Calculated properties

Task: estimate the r2SCAN+U result for the (110) surface plane of iron phosphate (FePO4) (space group C222_1).
Answer: specific surface energy 0.6 J/m²

Q: What does r2SCAN give for the (100) surface of NaWO3 (space group Pm-3m)?
A: The specific surface energy is 1.2 J/m².